First-principles data

When interstitial H near the Al2O3/Ge(001) interface (6.8 Å from interface 2 into the Ge, lower (001) Ge face in contact with Al2O3, 2×Ge bonds for Q = +1, 1×Ge bonds for Q = -1) is calculated with DFT-HSE06 (remark: one site in one model; a metastable level; not converged with the cell's size; this method missed its lab check; includes rebonding), the mass-weighted distortion ΔQ (0/-1) is 8.6 amu^½ Å.
When Ag on Ga's site in wurtzite GaN (P63mc) (charge -1, spin 1/2, about C3v symmetry, nucleus: N with 3 Ga at 1.92 to 1.93 Å and 1 Ag at 2.14 Å, with the most spin) is calculated with PBEsol on HSE06 geometries, the a_iso(¹⁴N) is 22.3 MHz, the axial part b of the ¹⁴N hyperfine interaction (A∥ = a_iso + 2b) is 15.8 MHz, the ¹⁴N NQCC is 1.57 MHz and the site spin magnetisation (Voronoi-cell integration) is 0.326 electrons.
When N on S's site next to a vacancy of W in 2H-WS2 (P63/mmc) (2H polytype, at the measured lattice, charge 0, Cs symmetry, local vibrational mode: the 2nd highest of 2) is calculated with RPBE, the vibrational frequency in the harmonic approximation is 481 cm^-1.
We ran r2SCAN + Landauer transport on Ag at the grain boundary of a Σ3 (112)[1-10] symmetric tilt bicrystal of fcc Rh (substitutional at Rh site, 5.65 solute atoms/nm²) (remark: this method missed its lab check on pure metals' clean boundaries; the solute changed the boundary's structure; may not be converged) and found that its ΔRA relative to the clean boundary is 0.175 fΩ m², its specific resistance is 0.543 fΩ m², its electron reflection coefficient R (mean) is 55.7 % and its ballistic Landauer conductance per unit area is 1.026 ×10¹⁵ S/m².
When gaseous ScPhCl2 (name: dichloro(phenyl)scandium) is calculated with ωB97M-V//ωB97X-D3(BJ), the E(cation, rearranged minimum) − E(cation, neutral geometry) is -1.50 eV and the energy of the relaxed, rearranged anion relative to the anion at the neutral geometry is -0.54 eV.
When an O atom (in a molecule with no bond to the surface; bonded to C and Sb; accepting an H bond from O; one of 3 alike) of intact adsorbed Sb(OEt)3 on α-cristobalite SiO2(101) surface with 4.9 single silanol groups per nm² (adsorbate coverage of 0.61 per nm²) is calculated with r2SCAN ΔSCF on r2SCAN+rVV10 geometries (remark: not checked against measurements), the initial-state part of the O 1s shift (relative to O bonded to C and Sb in gaseous Sb(OEt)3) is 0.84 eV.
When W on Ta's site in amorphous Ta39Al14N47 (mean over sites) is calculated with PBEsol on r2SCAN geometries (remark: not checked against measurements; a learned potential made the glass; sites were chosen for an easy hop of the host's atom), the energy gained on bringing a Ta vacancy from far away to a neighbouring site is -0.06 eV, the barrier to jump into a neighbouring Ta vacancy is 1.58 eV and the Q − Q_self for the vacancy hop, with Ta as the self-diffusing atom (barrier difference less binding) is 0.13 eV.
We ran PBEsol on HSE06 geometries on gallium on the phosphorus site (Ga_P) in cubic GaP (charge 0, spin 1, about C3v symmetry, nucleus: Ga with 4 P at 2.35 to 2.36 Å, 6.05 Å from the atom with the most spin, mean of 3 alike) (remark: the ground state is unsure; the isotropic part lacks core polarization) and found that its ⁶⁹Ga isotropic hyperfine coupling is 12.2 MHz and its dipolar hyperfine coupling T(⁶⁹Ga) (A∥ = A_iso + 2T) is 1.82 MHz.
When an O atom (bonded to 1 In and 2 Ga; 3.20 Å from the defect) at an O vacancy (charge +2; the missing O was bonded to 2 In and 1 Ga; nearest metals In at 2.3 Å, In at 2.4 Å, Ga at 3.3 Å, In at 3.4 Å and In at 3.6 Å) in amorphous indium-gallium oxide (1:1 In:Ga) is calculated with LAK on r2SCAN geometries (remark: such values missed their lab check; a learned potential made the glass), the ¹⁷O QCC (C_Q) is 3.97 MHz.
We ran DFT-r2SCAN on an O vacancy near the interface of orthorhombic Hf0.5Zr0.5O2(100) on amorphous Al2O3 (0.1 Å into the orthorhombic Hf0.5Zr0.5O2 from interface 2, at a site bonded to 1 Al + 1 Hf + 1 Zr) (remark: one site in one model; a metastable level in HSE06; the same calculation in HSE06 missed its lab check) and found that its (+2/+1) charge transition level above the VBM of orthorhombic Hf0.5Zr0.5O2 is 3.77 eV and its (+1/0) charge transition level above the VBM of orthorhombic Hf0.5Zr0.5O2 is 3.22 eV.
We ran r2SCAN ΔSCF on a Zn atom (neighbours O at 1.94, 1.95, 1.98 and 2.08 Å; nearest metal Zn at 2.69 Å) in amorphous indium-zinc oxide (1:5 In:Zn) (pristine, quenched model 3) (remark: not checked against measurements; a learned potential made the glass) and found that its ΔBE(Zn 2p) relative to the Zn mean in the defect-free film is 0.14 eV.
We ran RPBE//rev-vdW-DF2 on the reaction Ti(CH3CH(CH3)O)4* → Ti(CH3CH(CH3)O)3(CH3C(CH3)O)* + H* on Si/Ti-terminated Ti5Si3(0001) (remark: the program warned about an electronic state) and found that its intrinsic activation energy of the surface step, from the adsorbed reactant is 1.09 eV and its transition-state level on the energy profile, with the gas-phase reactant as zero is 0.14 eV.
We ran r2SCAN+rVV10 on a shorted capacitor of polar (Pca21) Hf0.5Zr0.5O2 (111) between Rh(111) electrodes (6 cation planes thick, ordered alloy, fcc Rh strained to fit the film, abrupt single-domain model, polarization counted from cubic fluorite, with 1/2 O added for each outermost cation at its top interface, polarized toward the top interface) (remark: the same calculation in HSE06 missed its lab check) and found that its electron SBH at the interface on the tail side of the polarization vector is 2.20 eV, its electron Schottky barrier height with polarization pointing toward the interface is 2.84 eV, its hole barrier height for polarization directed away from the interface is 2.40 eV and its hole barrier height for polarization directed toward the interface is 1.76 eV.
When a C atom (bonded to 3 H and Al; one of 3 alike) of intact adsorbed AlMe3 on TiN(111), with a full layer of NH in the places of the next N (coverage 1.08 per nm²) is calculated with r2SCAN on r2SCAN+rVV10 geometries (remark: an idealized termination), the Bader atomic charge q(C) in the electronic ground state is -0.68 e and the range (max − min) of C 1s shifts over like atoms in the initial-state approximation is 0.08 eV.
When gaseous AlH2(iBu) (name: dihydrido(isobutyl)aluminium) is calculated with binary-encounter-Bethe (BEB) theory on Hartree-Fock orbitals with an ωB97M-V threshold (remark: this method missed its lab check), the total electron-impact ionization cross section at the peak is 14.7 Å².
When loss of one H atom from adsorbed CH3NH to the surface, forming CH3N* and H*, on Al-terminated NiAl(100) is calculated with rev-vdW-DF2, the N-H bond length in the transition state (breaking bond) is 1.61 angstrom, the magnitude of the imaginary frequency at the transition state in the rigid-slab approximation is 1280 cm^-1, the Bader charge on the adsorbate in the transition state (net) is -1.85 e and the ZPE correction to the forward barrier is -0.23 eV.
When Si (Fd-3m) is measured, the defect level below the conduction band is 0.24 eV (for Ir, acceptor, substitutional, DLTS). We ran DD-r2SCAN on a substitutional iridium dopant (Ir_Si) in c-Si (total spin moment of 1 μB in the 0 charge state and 0 μB in the -1 charge state) and found that its (-/0) thermodynamic transition level above the valence band edge is 0.96 eV and its (-/0) thermodynamic transition level below the conduction band edge is 0.19 eV.
We ran DFT-r2SCAN on substitutional lithium on the aluminum site paired with interstitial hydrogen (Li_Al–H_i) in wurtzite AlN (charge -1, C3v symmetry, local vibrational mode: the highest of 2, mainly a stretch of N-H) (remark: the neighbours' giving way would lower it by roughly 1%) and found that its v = 0 → 1 transition wavenumber in this mode's one-dimensional anharmonic potential is 3472 cm^-1, its anharmonic v = 0 → 2 transition wavenumber is 6848 cm^-1, its anharmonic v = 0 → 1 transition wavenumber on deuteration (H → D) is 2546 cm^-1, its anharmonic H/D frequency ratio is 1.364 and its anharmonic frequency shift relative to the harmonic value is -2.9 %.
We ran DD-PBE0 on an interstitial O2 molecule in amorphous In-Ga-Zn oxide (In:Ga:Zn = 1:1:2) (average over sites adjacent to voids) (remark: a learned potential made the glass; not checked against measurements; it may sooner change its charge at most sites; a lower hop is often missed; one hop doesn't show how mobile it is; the sites that gave a value needn't be typical) and found that its lowest Em (single O2 hop, q = 0) is 1.82 eV.
We ran ωB97M-V/SMD//B3LYP-D4 on the oxidation by aqueous H2O2 plus HCl of the Si-Si back bond of Si(OH)2-Si on an edge of an H-capped Si10 cluster ((100) model) (stepwise oxidation mechanism, with 3 additional explicit waters, etchant as a preformed complex at 1 M) (remark: this method missed its lab check) and found that its Eel(product complex) − Eel(separated reactants) is -576.2 kJ/mol.
When an extra Ag atom in organosilicate glass (SiCOH) with one methyl group to each Si (charge 0, mean over cells) is calculated with DFT-r2SCAN (remark: the glass is a bond-switching model), the Bader charge of Ag at the highest-energy point of the migration path is 0.10 e, the total spin moment at the transition state (TS) of the hop is 1 μB, the distance between Ag and the closest neighboring atom in the activated state of migration is 2.43 angstrom and the strain energy of the glass at the transition state of migration is 0.26 eV.
When substitutional germanium on the zinc site (Ge_Zn) in sphalerite (ZnS) (total spin moment of 1 μB in the +1 charge state and 0 μB in the 0 charge state) is calculated with DFT-r2SCAN, the total mass-weighted distortion ΔQ (+1/0) is 2.15 amu^½ Å and the largest atomic displacement between the +1 and 0 charge states is 0.16 angstrom.
We ran DFT-HSE06 on substitutional nitrogen on the oxygen site paired with interstitial hydrogen (N_O–H_i) in cubic Sc2O3 (ground-state structure at each charge state q) (remark: the pair may not be bound; not checked against measurements) and found that its formation enthalpy change ΔHf of the defect (q = -2, EF = E_VBM) at -1.5% hydrostatic volumetric strain is 131 meV, its formation enthalpy change ΔHf of the defect (q = -2, EF = E_VBM) at +1.5% hydrostatic volumetric strain is -130 meV, its ΔEf at -2% biaxial strain in the (001) plane, lowest-energy defect orientation, q = -2, EF = E_VBM is 73 meV, its ΔEf at +2% biaxial strain in the (001) plane, lowest-energy defect orientation, q = -2, EF = E_VBM is -368 meV, its formation enthalpy change of the defect in charge state -2 with uniaxial loading along [110] to -1% strain, preferred orientation, Fermi energy at the valence-band edge is -13 meV and its formation enthalpy change of the defect in charge state -2 with uniaxial loading along [110] to +1% strain, preferred orientation, Fermi energy at the valence-band edge is -91 meV.
We ran HSE06 on r2SCAN geometries on a Ga atom (bonded to 4 O at 1.83 to 1.88 Å) in amorphous indium-gallium oxide (1:2 In:Ga) (pristine, quenched model 7) (remark: such values missed their lab check; a learned potential made the glass) and found that its quadrupole interaction constant C_Q of the ⁷¹Ga nucleus is 23.9 MHz.